{"compound": "oxidative attack by aqueous H2O2 on the Ge–H bond of the Ge model cluster Ge(GeH3)2F-H", "system": "3 additional explicit water molecules, 1 M etchant, stepwise oxidation", "method": "ωB97M-V/SMD//B3LYP-D4", "remark": "this method missed its lab check; probably too high, as this functional overestimates saddles with a long O-O bond; ωB97M-V's barriers for Ge and SiGe are far above those from measured etch rates", "gas-phase ΔEel part of the activation Gibbs energy at 25 °C [kJ/mol]": 77.6, "continuum solvation contribution to the Gibbs energy of activation at 25 °C [kJ/mol]": 13.6, "zero-point vibrational energy (ZPVE) contribution to the Gibbs energy of activation at 25 °C [kJ/mol]": -0.2, "thermal enthalpy component of the free energy barrier at 25 °C [kJ/mol]": 0.5, "−TΔS‡ at 25 °C [kJ/mol]": 53.1}
{"compound": "aqueous cleavage of the Si-O bond of Si(CH3)3-OSi(OH)3 (a cluster model of a silylated oxide or low-k film) by water (helped by HF)", "system": "reactants plus 3 explicit H2O, etchant conc. 1 M, direct non-adduct route", "method": "ωB97M-V/SMD//B3LYP-D4", "remark": "this method missed its lab check", "gas-phase ΔEel part of the activation Gibbs energy at 25 °C [kJ/mol]": 120.5, "continuum solvation contribution to the Gibbs energy of activation at 25 °C [kJ/mol]": -88.1, "zero-point vibrational energy (ZPVE) contribution to the Gibbs energy of activation at 25 °C [kJ/mol]": 14.1, "thermal enthalpy component of the free energy barrier at 25 °C [kJ/mol]": -1.8, "−TΔS‡ at 25 °C [kJ/mol]": 59.1}
{"compound": "aqueous-phase oxidation of Ge(OH)2F-SiH3 (a cluster representing SiGe) at the Ge-Si bond by the HO2⁻ ion", "system": "3 additional explicit water molecules, 1 M etchant, stepwise oxidation", "method": "ωB97M-V/SMD//B3LYP-D4", "remark": "this method missed its lab check; ωB97M-V's barriers for Ge and SiGe are far above those from measured etch rates", "gas-phase ΔEel part of the activation Gibbs energy at 25 °C [kJ/mol]": 124.5, "continuum solvation contribution to the Gibbs energy of activation at 25 °C [kJ/mol]": -31.3, "zero-point vibrational energy (ZPVE) contribution to the Gibbs energy of activation at 25 °C [kJ/mol]": -8.8, "thermal enthalpy component of the free energy barrier at 25 °C [kJ/mol]": 1.3, "−TΔS‡ at 25 °C [kJ/mol]": -1.2}
{"compound": "Si–Si bond cleavage in the silicon cluster model Si(SiH3)2(OH)-SiH3 by two HF molecules in aqueous solution", "system": "explicit solvation by 3 extra waters, 1 molar etchant in preassociated form, associative channel", "method": "ωB97M-V/SMD//B3LYP-D4", "remark": "this method missed its lab check", "gas-phase ΔEel part of the activation Gibbs energy at 25 °C [kJ/mol]": 69.5, "continuum solvation contribution to the Gibbs energy of activation at 25 °C [kJ/mol]": -25.2, "zero-point vibrational energy (ZPVE) contribution to the Gibbs energy of activation at 25 °C [kJ/mol]": 5.1, "thermal enthalpy component of the free energy barrier at 25 °C [kJ/mol]": -0.7, "−TΔS‡ at 25 °C [kJ/mol]": 55.7}
{"compound": "aqueous Si-O scission with HF2⁻ as the etching species (Si(OH)F2-OSiH3 cluster for SiO2)", "system": "2 additional explicit water molecules, 1 M etchant, associative mechanism", "method": "ωB97M-V/SMD//B3LYP-D4", "remark": "this method missed its lab check", "gas-phase ΔEel part of the activation Gibbs energy at 25 °C [kJ/mol]": 92.6, "continuum solvation contribution to the Gibbs energy of activation at 25 °C [kJ/mol]": -47.5, "zero-point vibrational energy (ZPVE) contribution to the Gibbs energy of activation at 25 °C [kJ/mol]": -10.2, "thermal enthalpy component of the free energy barrier at 25 °C [kJ/mol]": -4.5, "−TΔS‡ at 25 °C [kJ/mol]": 9.1}
{"compound": "the aqueous cleavage of the Si-N bond of Si(NHSiH3)(NH2)2-NH2 (a cluster model of silicon nitride) by OH⁻", "system": "3 further explicit waters, etchant at 1 mol/L, associative path", "method": "ωB97M-V/SMD//B3LYP-D4", "remark": "this method missed its lab check; ωB97M-V's Si-N barriers are far below those from measured etch rates", "gas-phase ΔEel part of the activation Gibbs energy at 25 °C [kJ/mol]": -51.1, "continuum solvation contribution to the Gibbs energy of activation at 25 °C [kJ/mol]": 44.2, "zero-point vibrational energy (ZPVE) contribution to the Gibbs energy of activation at 25 °C [kJ/mol]": 11.7, "thermal enthalpy component of the free energy barrier at 25 °C [kJ/mol]": -2.6, "−TΔS‡ at 25 °C [kJ/mol]": 58.9}
{"compound": "OH⁻-induced B–F cleavage of the [B(OH)2F-F]⁻ anion in water", "system": "with 3 extra water molecules treated explicitly, 1 mol L⁻¹ etchant, via a dissociative pathway", "method": "ωB97M-V/SMD//B3LYP-D4", "remark": "this method missed its lab check; continuum solvation is poor at so high a charge", "gas-phase ΔEel part of the activation Gibbs energy at 25 °C [kJ/mol]": 238.2, "continuum solvation contribution to the Gibbs energy of activation at 25 °C [kJ/mol]": -234.0, "zero-point vibrational energy (ZPVE) contribution to the Gibbs energy of activation at 25 °C [kJ/mol]": 15.1, "thermal enthalpy component of the free energy barrier at 25 °C [kJ/mol]": -6.1, "−TΔS‡ at 25 °C [kJ/mol]": 63.8}
{"compound": "the aqueous oxidation of the Si-Si bond of Si(SiH3)2(OH)-SiH3 (a cluster model of silicon) by HO2⁻", "system": "2 further explicit waters, etchant at 1 mol/L, multistep oxidation", "method": "ωB97M-V/SMD//B3LYP-D4", "remark": "this method missed its lab check", "gas-phase ΔEel part of the activation Gibbs energy at 25 °C [kJ/mol]": 18.0, "continuum solvation contribution to the Gibbs energy of activation at 25 °C [kJ/mol]": 7.0, "zero-point vibrational energy (ZPVE) contribution to the Gibbs energy of activation at 25 °C [kJ/mol]": -3.0, "thermal enthalpy component of the free energy barrier at 25 °C [kJ/mol]": 0.2, "−TΔS‡ at 25 °C [kJ/mol]": -0.2}
{"compound": "aqueous Sn(OH)3-OSn(OH)3 + F⁻ reaction (Sn–O cleavage, SnO2 cluster model)", "system": "3 additional explicit water molecules, 1 M etchant, pathway in which the metal first binds the incoming group", "method": "ωB97M-V/SMD//B3LYP-D4", "remark": "this method missed its lab check; another path, with a much lower barrier, may be taken instead; the metal has fewer neighbors than in many solids, so may react far more easily than its film; the metal may hold too few waters; ωB97M-V's barriers on metals are below measured ones; forms with a further bridge, which can be much lower, were left out", "gas-phase ΔEel part of the activation Gibbs energy at 25 °C [kJ/mol]": 0.8, "continuum solvation contribution to the Gibbs energy of activation at 25 °C [kJ/mol]": 35.3, "zero-point vibrational energy (ZPVE) contribution to the Gibbs energy of activation at 25 °C [kJ/mol]": -0.4, "thermal enthalpy component of the free energy barrier at 25 °C [kJ/mol]": 0.0, "−TΔS‡ at 25 °C [kJ/mol]": 0.1}
{"compound": "H2PO4⁻-promoted Si–O bond hydrolysis of the SiO2 cluster model SiF3-OSiH3 in water", "system": "3 additional explicit water molecules, 1 M etchant, associative mechanism", "method": "ωB97M-V/SMD//B3LYP-D4", "remark": "this method missed its lab check", "gas-phase ΔEel part of the activation Gibbs energy at 25 °C [kJ/mol]": -10.8, "continuum solvation contribution to the Gibbs energy of activation at 25 °C [kJ/mol]": 66.9, "zero-point vibrational energy (ZPVE) contribution to the Gibbs energy of activation at 25 °C [kJ/mol]": -4.1, "thermal enthalpy component of the free energy barrier at 25 °C [kJ/mol]": -0.7, "−TΔS‡ at 25 °C [kJ/mol]": -0.6}
{"compound": "aqueous-phase Ge–Si bond scission in the SiGe cluster model Ge(SiH3)(OH)2-SiH3 by HO2⁻ without O–O cleavage in the anion", "system": "3 additional explicit water molecules, 1 M etchant, associative mechanism", "method": "ωB97M-V/SMD//B3LYP-D4", "remark": "this method missed its lab check; ωB97M-V's barriers for Ge and SiGe are far above those from measured etch rates", "gas-phase ΔEel part of the activation Gibbs energy at 25 °C [kJ/mol]": -25.2, "continuum solvation contribution to the Gibbs energy of activation at 25 °C [kJ/mol]": 71.6, "zero-point vibrational energy (ZPVE) contribution to the Gibbs energy of activation at 25 °C [kJ/mol]": -8.2, "thermal enthalpy component of the free energy barrier at 25 °C [kJ/mol]": 2.0, "−TΔS‡ at 25 °C [kJ/mol]": 48.4}
{"compound": "reaction of H3O⁺(aq) with the InAs model cluster InCl2(H2O)-AsH2 that hydrolyzes the In–As bond", "system": "hydrolysis reaction, 3 additional explicit waters, etchant concentration 1 mol/L", "method": "ωB97M-V/SMD//B3LYP-D4", "remark": "this method missed its lab check; the metal has fewer neighbors than in many solids, so may react far more easily than its film; the metal may hold too few waters; ωB97M-V's barriers on metals are below measured ones", "gas-phase ΔEel part of the activation Gibbs energy at 25 °C [kJ/mol]": 21.3, "continuum solvation contribution to the Gibbs energy of activation at 25 °C [kJ/mol]": -3.5, "zero-point vibrational energy (ZPVE) contribution to the Gibbs energy of activation at 25 °C [kJ/mol]": -0.3, "thermal enthalpy component of the free energy barrier at 25 °C [kJ/mol]": -4.2, "−TΔS‡ at 25 °C [kJ/mol]": 64.2}
{"compound": "the aqueous cleavage of the Si-N bond of Si(NHSiH3)2(OH)-NHSiH3 (a cluster model of silicon nitride) by HF with H3PO4", "system": "3 further explicit waters, etchant at 1 mol/L, its parts already together, associative path", "method": "ωB97M-V/SMD//B3LYP-D4", "remark": "this method missed its lab check; another path, with a much lower barrier, may be taken instead; ωB97M-V's Si-N barriers are far below those from measured etch rates", "gas-phase ΔEel part of the activation Gibbs energy at 25 °C [kJ/mol]": 115.2, "continuum solvation contribution to the Gibbs energy of activation at 25 °C [kJ/mol]": -18.8, "zero-point vibrational energy (ZPVE) contribution to the Gibbs energy of activation at 25 °C [kJ/mol]": -10.5, "thermal enthalpy component of the free energy barrier at 25 °C [kJ/mol]": 2.2, "−TΔS‡ at 25 °C [kJ/mol]": -7.2}
{"compound": "the aqueous cleavage of the Si-N bond of Si(OH)3-NHSi(CH3)3 (a cluster model of SiCN) by OH⁻", "system": "3 further explicit waters, etchant at 1 mol/L, associative path", "method": "ωB97M-V/SMD//B3LYP-D4", "remark": "this method missed its lab check; ωB97M-V's Si-N barriers are far below those from measured etch rates", "gas-phase ΔEel part of the activation Gibbs energy at 25 °C [kJ/mol]": 56.2, "continuum solvation contribution to the Gibbs energy of activation at 25 °C [kJ/mol]": -1.1, "zero-point vibrational energy (ZPVE) contribution to the Gibbs energy of activation at 25 °C [kJ/mol]": -4.2, "thermal enthalpy component of the free energy barrier at 25 °C [kJ/mol]": -4.5, "−TΔS‡ at 25 °C [kJ/mol]": 10.0}
{"compound": "H3O⁺-assisted cleavage of the Si–N bond of SiF3-N(SiH3)2 (a Si3N4 model cluster) by HF in water", "system": "explicit solvation by 3 extra waters, 1 molar etchant in preassociated form, associative channel", "method": "ωB97M-V/SMD//B3LYP-D4", "remark": "this method missed its lab check; ωB97M-V's Si-N barriers are far below those from measured etch rates", "gas-phase ΔEel part of the activation Gibbs energy at 25 °C [kJ/mol]": 38.5, "continuum solvation contribution to the Gibbs energy of activation at 25 °C [kJ/mol]": -64.4, "zero-point vibrational energy (ZPVE) contribution to the Gibbs energy of activation at 25 °C [kJ/mol]": 14.5, "thermal enthalpy component of the free energy barrier at 25 °C [kJ/mol]": 0.5, "−TΔS‡ at 25 °C [kJ/mol]": 55.7}
{"compound": "the aqueous cleavage of the Si-O bond of Si(OSiH3)2F-OSiH3 (a cluster model of SiO2) by H2PO4⁻", "system": "3 further explicit waters, etchant at 1 mol/L, associative path", "method": "ωB97M-V/SMD//B3LYP-D4", "remark": "this method missed its lab check", "gas-phase ΔEel part of the activation Gibbs energy at 25 °C [kJ/mol]": -115.3, "continuum solvation contribution to the Gibbs energy of activation at 25 °C [kJ/mol]": 95.4, "zero-point vibrational energy (ZPVE) contribution to the Gibbs energy of activation at 25 °C [kJ/mol]": -0.2, "thermal enthalpy component of the free energy barrier at 25 °C [kJ/mol]": -2.3, "−TΔS‡ at 25 °C [kJ/mol]": 64.9}